* Zn3BeTe4 (space group #121): r²SCAN with spin-orbit coupling split-off energy of the valence edge in r2SCAN 0.881 eV, spin splitting at the valence edge in r2SCAN 0.000 meV, linear coefficient of the valence edge's spin splitting in r2SCAN 0.01 eV Å, share of Rashba's pattern in the valence edge's spins in r2SCAN 0.00 %, spin splitting at the conduction edge in r2SCAN 8 meV
* ordered Mg0.25Cd0.75Te (space group #215): r²SCAN with spin-orbit coupling split-off energy of the valence edge in r2SCAN 0.824 eV, spin splitting at the valence edge in r2SCAN 0.000 meV, spin splitting at the conduction edge in r2SCAN 0.000 meV, linear coefficient of the conduction edge's spin splitting in r2SCAN 0.00 eV Å, share of Rashba's pattern in the conduction edge's spins in r2SCAN 0.00 %
* Zn3BeSe4 (space group I-42m): r²SCAN with spin-orbit coupling split-off energy of the valence edge in r2SCAN 0.384 eV, spin splitting at the valence edge in r2SCAN 0.000 meV, linear coefficient of the valence edge's spin splitting in r2SCAN 0.00 eV Å, share of Rashba's pattern in the valence edge's spins in r2SCAN 0.00 %, spin splitting at the conduction edge in r2SCAN 0.000 meV
* chalcopyrite AgAlTe2: r²SCAN with spin-orbit coupling split-off energy of the valence edge in r2SCAN 0.637 eV, spin splitting at the valence edge in r2SCAN 24 meV, linear coefficient of the valence edge's spin splitting in r2SCAN 0.42 eV Å, share of Rashba's pattern in the valence edge's spins in r2SCAN 0.00 %, share of the valence edge's spins on one axis in r2SCAN 50 %
* ordered Hg0.25Cd0.75Te (space group #215): r²SCAN with spin-orbit coupling split-off energy of the valence edge in r2SCAN 0.814 eV, spin splitting at the valence edge in r2SCAN 0.000 meV, spin splitting at the conduction edge in r2SCAN 0.000 meV, linear coefficient of the conduction edge's spin splitting in r2SCAN 0.00 eV Å, share of Rashba's pattern in the conduction edge's spins in r2SCAN 0.00 %
* chalcopyrite CuAlTe2: r²SCAN with spin-orbit coupling split-off energy of the valence edge in r2SCAN 0.486 eV, spin splitting at the valence edge in r2SCAN 0.000 meV, linear coefficient of the valence edge's spin splitting in r2SCAN 0.12 eV Å, share of Rashba's pattern in the valence edge's spins in r2SCAN 0.00 %, share of the valence edge's spins on one axis in r2SCAN 50 %
* Cu3TaTe4 (space group P-43m): r²SCAN with spin-orbit coupling split-off energy of the valence edge in r2SCAN 0.264 eV, spin splitting at the valence edge in r2SCAN 0.000 meV, spin splitting at the conduction edge in r2SCAN 44 meV, linear coefficient of the conduction edge's spin splitting in r2SCAN 0.50 eV Å, share of Rashba's pattern in the conduction edge's spins in r2SCAN 0.00 %
* Y2Ti2O5S2 (space group I4/mmm): r²SCAN with spin-orbit coupling split-off energy of the valence edge in r2SCAN 0.125 eV, spin splitting at the valence edge in r2SCAN 0.000 meV, linear coefficient of the valence edge's spin splitting in r2SCAN 0.00 eV Å, share of Rashba's pattern in the valence edge's spins in r2SCAN 0.00 %, spin splitting at the conduction edge in r2SCAN 0.000 meV
* MgCd2ZnTe4 (space group I-4): r²SCAN with spin-orbit coupling split-off energy of the valence edge in r2SCAN 0.837 eV, spin splitting at the valence edge in r2SCAN 0.000 meV, spin splitting at the conduction edge in r2SCAN 0.000 meV, linear coefficient of the conduction edge's spin splitting in r2SCAN 0.03 eV Å, share of Rashba's pattern in the conduction edge's spins in r2SCAN 0.00 %
* chalcopyrite BeGeAs2: r²SCAN with spin-orbit coupling split-off energy of the valence edge in r2SCAN 0.310 eV, spin splitting at the valence edge in r2SCAN 0.000 meV, linear coefficient of the valence edge's spin splitting in r2SCAN 0.06 eV Å, share of Rashba's pattern in the valence edge's spins in r2SCAN 0.00 %, spin splitting at the conduction edge in r2SCAN 0.000 meV